First-principles data

| formula | space group | case | theory | remark | result |
|---|---|---|---|---|---|
| isolated system of one neutral neon atom and one neutral yttrium atom | - | lowest electronic state found, classical scattering by the repulsive part of the potential, Ne striking Y at rest, by laboratory energy | scalar-relativistic r2SCAN | not checked against measurements | cross-section for nuclear stopping at an energy of 123 eV 115 eV Å²; cross-section for nuclear stopping at an energy of 368 eV 198 eV Å²; cross-section for nuclear stopping at an energy of 1227 eV 330 eV Å²; cross-section for nuclear stopping at an energy of 3681 eV 447 eV Å² |
| one Sb atom on suspended graphene with a tetravacancy of one C and its three nearest neighbours, mono-H-terminated at all 6 rim atoms | - | - | HSE06+rVV10 on r2SCAN+rVV10 geometries | the same calculation in r2SCAN+rVV10 missed its lab check | E_sheet + E_free atom − E_sheet+atom at the most stable site 0.94 eV; ΔE_TS for atom permeation, referenced to the gas-phase atom 0.29 eV; energy at the most stable site relative to an adatom on the pristine sheet -0.75 eV; energy at the through-sheet saddle point with respect to an adatom on the defect-free sheet 0.49 eV |
| SiHBr* → SiBr* + H* on the Si-terminated NbSi₂(101̄2) surface | - | - | rev-vdW-DF2 | this method missed its lab check | intrinsic activation energy of the surface step, from the adsorbed reactant 0.02 eV |
| OCH₃-functionalized α-cristobalite SiO₂(101) (4.9 groups nm⁻²) | - | butanethiol adsorbed, 1.63 nm² cell, gas at 10 Pa | transition-state theory on ωB97M-V//r2SCAN+rVV10 | not checked against measurements | log10 of the equilibrium fractional coverage by the intact molecule at 250 °C, ignoring reactions -8.5 |
| Ru(0001)-(2×2) with 0.25 ML of O in hcp sites | - | surface Ru atom (bonded to 9 Ru, and to O and C of the adsorbate; 1.2 Å below the adsorbate-free surface's top heavy atom; one of 2 alike) beside intact adsorbed RuCpEt(CO)2, coverage 0.99 per nm² | RPBE ΔSCF on r2SCAN+rVV10 geometries | its lab check passed, but had no case like this; at best metastable, as a reacted form is lower | Ru 3d5/2 binding energy (referenced to the Fermi level, calibrated to one measured line) 279.80 eV; Ru 3d5/2 binding energy shift relative to the substrate peak -0.19 eV |
| adsorbate-free W(110) against non-crystalline Si₃N₄ with 4.3 NH₂ and 4.3 NH per square nanometre | - | initial uptake of MoCl5 after the inhibitor N,N-dimethylaniline (100 Pa; a full layer wherever it stays), precursor at 10 Pa | transition-state theory on rev-vdW-DF2//r2SCAN+rVV10 (no better than guessing on published processes) | this method missed its lab check on sticking probabilities; first steps on ideal surfaces, not a film's selectivity; one patch of a glass that a learned potential made; the limits are for a further step that takes 1 s or no time; the slab has a lower form; this approach missed its lab check on selectivity; uptake on Si3N4 may be too high; uptake on W(110) may be too high | lower limit of log_10[R_uptake(W(110))/R_uptake(Si₃N₄)] at 400 °C -1.8; lower limit of log_10[R_uptake(W(110))/R_uptake(Si₃N₄)] at 550 °C -5.0; upper bound on log10 of the uptake-rate ratio, W(110) to Si₃N₄, at 400 °C 0.5; upper bound on log10 of the uptake-rate ratio, W(110) to Si₃N₄, at 550 °C 1.4 |
| a-InGaO (In:Ga = 1:1) | - | O atom (bonded to 3 In and 1 Ga; to 2 In and 1 Ga without the defect; 3.63 Å from the defect) at interstitial H (charge -1; as a hydroxyl; nearest metals Ga at 2.5 Å, Ga at 2.5 Å, Ga at 2.5 Å, In at 2.5 Å and Ga at 3.1 Å) | LAK on r2SCAN geometries | such values missed their lab check; a learned potential made the glass; metals trap two of the electrons, and in HSE06 such forms are almost never as stable as charge +1; includes a lasting rearrangement of the glass | oxygen-17 quadrupolar coupling C_Q 4.32 MHz |
| hydrogen interstitial (H_i) in a-In-Ga-Zn-O with In:Ga:Zn = 2:2:1 | - | - | HSE06 (relaxed in HSE06) | a learned potential made the glass; not checked against measurements; the RPA puts such levels lower in energy; some of its traps are shallow in r2SCAN, and may ionise in a larger cell | site-to-site standard deviation of the +1/-1 thermodynamic transition level 0.25 eV; σ[ε(+1/-1)] over sites, any downhill hops included for each charge state 0.25 eV |
| a 6-atom Re cluster on graphene | - | unreacted with the surface | PBEsol | the same calculation in r2SCAN+rVV10 missed its lab check | energy of the heaped or upright form less the flat-lying form -3.92 eV |
| InGaZnO₄ (amorphous, quench rate = 270 K/ps) | - | Zn atom (bonded to 4 O; 3.51 Å from the defect) at interstitial H (charge -1; as H on metal; nearest metals Zn at 1.7 Å, In at 1.9 Å, Ga at 2.9 Å, In at 3.1 Å and Ga at 3.5 Å) | r2SCAN | such values missed their lab check; a learned potential made the glass; usually not the lowest form at this charge; includes a lasting rearrangement of the glass | ⁶⁷Zn NMR quadrupolar coupling parameter C_Q 19.0 MHz; EFG asymmetry parameter η 0.40 |
| the aqueous equilibrium [In(NO3)(H2O)5]²⁺ ⇌ [In(NO3)(OH)(H2O)4]⁺ + H⁺ | - | ligand, in any protonation state: nitrate | DLPNO-CCSD(T)/CBS//B3LYP-D4 plus ωB97M-V/SMD solvation with no outer waters and a literature proton hydration energy | the same calculation in ωB97M-V/SMD missed its lab check; the method's mean absolute error on like measurements is 4.4 log units | −log₁₀ K_a (T = 25 °C) 0.5 |
| the Nb adatom on Al-terminated D022 Al3Nb(001) | - | ideal cut, lowest-energy termination | PBEsol + transition-state theory with r2SCAN vibrations | the same calculation in r2SCAN missed its lab check on pure metals' adatoms; its lowest form is Nb on Al's site plus Al adatom; this ideal face wouldn't be stable in equilibrium | log10 of the defect diffusion coefficient in cm²/s at 300 °C -25.8; log10 surface mass diffusivity δD [cm³/s], stoichiometric crystal, 100 °C -62.7; log10 surface mass diffusivity δD [cm³/s], stoichiometric crystal, 300 °C -44.8; log10 surface mass diffusivity δD [cm³/s], stoichiometric crystal, 400 °C -39.8 |
| bare Ir(111) slab | - | C atom (bonded to 3 H, and to Ir of the surface) of intact adsorbed CH3, coverage 0.98 per nm² | PBEsol ΔSCF on r2SCAN+rVV10 geometries | not checked against measurements | C 1s CLS relative to C coordinated to 4 H in an isolated CH₄ molecule, with the pre-adsorption surface work function added -2.55 eV |
| wurtzite gallium mononitride | P6₃mc, no. 186 | Fe–vacancy complex (Fe_{Ga}–V_{Ga}), charge -2, spin 3, about C1 symmetry, nucleus: Ga with 4 N at 1.86 to 1.98 Å, 3.13 Å from the atom with the most spin, mean of 2 alike | DD-PBE0 on HSE06 geometries | the isotropic part lacks core polarization | isotropic hyperfine parameter a(⁶⁹Ga) 14.3 MHz; anisotropic part (A∥ − a_iso)/2 of the ⁶⁹Ga hyperfine interaction 1.51 MHz |
| gaseous InFBr | - | name: bromofluoroindium | ωB97M-V without VV10//ωB97X-D3(BJ) | - | permanent dipole moment 2.81 D |
| Si-terminated ZrSi₂(021) surface with one Si atom at 5.6 Å depth replaced by Al | - | axes c < a < b | RPBE on rescaled rev-vdW-DF2 geometries | the same calculation in rev-vdW-DF2 missed its lab check on pure metals | E_sub (Al replacing Si, solid Al and Si as references) 0.51 eV |
| Si(100)-2×1 saturated with one OH and one H per dimer (OH groups aligned on one side of the row) | - | band of the rock of CH3 bonded to N (mixed with the rock of CH3 bonded to C; the lower in wavenumber of 2 such; 4 modes per cell) at the reacting site after the step O-H* + Hf(NEtMe)4 → O-Hf(NEtMe)3* + HNEtMe, 1.2 nm² cell | r2SCAN+rVV10 | not checked against measurements; this method's intensities are noisy on Si and Ge, and weak ones by twofold or more; the product may have lower forms | infrared intensity per cell for polarization perpendicular to the surface 2.1 km/mol |
| hexagonal tantalum(III) nitride | P6̄m2, no. 187 | WC-type structure, in shear on (10-10) along [0001], other stresses relaxed | r2SCAN | - | stiffness of the softest long-wavelength acoustic mode at a shear strain of 14% 53.4 GPa |
| a single Pt adatom on Pt(111) | - | - | r2SCAN+rVV10 | this method missed its lab check on metal adatoms; the program warned about an electronic state | adsorption energy relative to the free atom (negative = bound) -4.844 eV |
| oxidative addition CuCl(g) + N₂H₄(g) → Cu(NH₂)₂Cl(g) | - | - | ωB97X-D3(BJ) | spin-contaminated | entropy of reaction at 298 K and 1 bar -127.0 J/(mol K); vibrational zero-point term in Δ_rH -10.8 kJ mol⁻¹ |
| cubic tantalum dihydride | Fm3̄m, no. 225 | r2SCAN structure | PBEsol | - | ballistic conductance per unit area across the (001) plane 1.06 ×10¹⁵ S/m²; ballistic conductance per unit area across the (110) plane 1.03 ×10¹⁵ S/m²; ballistic conductance per unit area across the (111) plane 1.03 ×10¹⁵ S/m² |
| RhSi | Pnma | (111) surface, outer planes as cut: Rh/Rh/Si/Rh at depths of 0.0/0.2/1.1/1.2 Å, axes: 5.6 × 3.1 × 6.4 Å | r2SCAN+rVV10//rev-vdW-DF2 | not checked against measurements | surface energy γ (at mid-range chemical potentials) 2.4 J/m2 |
| cubic In₃AlAs₄ | P4̄3m, no. 215 | Cu substitutional on In, an ordered alloy | HSE06 | this method missed its lab check on levels | emission bandwidth at room temperature for hole capture by a center of charge -2 0.19 eV |
| 4H-carborundum | - | La substitutional on C, 4H polytype, hexagonal (h) C site, charge -1, La relaxed off the site | r2SCAN | - | La displacement from the ideal lattice site 0.65 Å |
| bare, unpassivated (110) RuAl | - | W atom (in Cl4W; bonded to 4 Cl, and to 2 Ru and 2 Al of the surface) of reacted WCl6 (split into Cl4W (on Al and Ru) and 2 × Cl (on Al and Ru)), coverage 1.00 per nm² | r2SCAN+rVV10 | other products may be lower | W-Cl bond length (min) 2.27 Å; W-Cl bond length (max) 2.67 Å; d_min(W_ads–Ru_surf) 2.40 Å; longest W–Ru bond length to the surface 2.51 Å; d_min(W_ads–Al_surf) 3.03 Å; longest W–Al bond length to the surface 3.12 Å |
| cubic tungsten mononitride | Pm3̄m, no. 221 | Ni substitutional on W | optB86b-vdW on r2SCAN geometries | not checked against measurements | heat of solution of nickel (references: bulk Ni and bulk W) 2.48 eV |
| substrate-free film of 6 cation layers cut parallel to (0001) from a wurtzite-type AlN crystal (P63mc) | - | 2×2 cell, with 2 × (F⁻ added on the positive face and H⁺ added on the negative face) per 33 Å² cell | PBEsol on r2SCAN+rVV10 geometries | not checked against measurements; sensitive to the arrangement of H | vacuum level of the positively polarized surface relative to the negatively polarized surface 0.75 eV |
| gas-phase reaction [Mo(NH2)4]2 → 2 Mo(NH2)4 | - | - | a collision-limit estimate on r2SCAN-D4//PBE0-D3(BJ) | not checked against measurements; the functionals disagree widely; the program warned about an electronic state | log10 of an upper bound on the high-pressure rate constant in s⁻¹ at 200 °C -9.6; log10 of an upper bound on the high-pressure rate constant in s⁻¹ at 300 °C -4.4; log10 of an upper bound on the high-pressure rate constant in s⁻¹ at 400 °C -0.7 |
| aqueous [ReO₃(OH)(H₂O)] complex | - | distorted trigonal bipyramidal, singlet | ωB97M-V/SMD//B3LYP-D4 with no outer waters | - | minimum Re=O Wiberg bond order 1.51; max WBI(Re–O_oxo) 1.60; Re–hydroxido Wiberg BO 0.75; Wiberg bond index for Re–O(aqua) 0.16 |
| polar orthorhombic (Pca21) Hf0.5Zr0.5O2 with Ca on 3.12% of the cation sites and compensating vacancies on 1.56% of the O sites | - | (001) film at +3% biaxial strain, one quasi-random Zr16Hf15CaO63 cell, lowest unconstrained path found for polarization reversal in 32 formula units | r2SCAN+rVV10 | not checked against measurements; the path passes a structure below both polar states; its saddle is one of uniform reversal | barrier height for polarization switching 5.3 meV per formula unit |
| abstraction reaction SiH₂Cl₂ + OH → SiHCl₂ + H₂O in the gas phase | - | - | ωB97X-D3(BJ) | - | entropy of reaction at 298 K and 1 bar 14.9 J/(mol K); vibrational zero-point term in Δ_rH 8.5 kJ mol⁻¹ |
| hydroxylated wurtzite ZnO(0001), with 5.6 bridging OH per nm² | - | reaction O-ZnEt* + OH → O-Zn(OH)* + Et (ligand's substitution by a radical; following O-H* + ZnEt2 → O-ZnEt* + C2H6; the grafted Zn is bonded to one O and one OH of the surface), 1.08 nm² cell | rev-vdW-DF2//r2SCAN+rVV10 | not checked against measurements; the polar slab has an unscreened field; the surface has already gained unpaired spins | E_ads before reaction (negative = bound) -2.36 eV |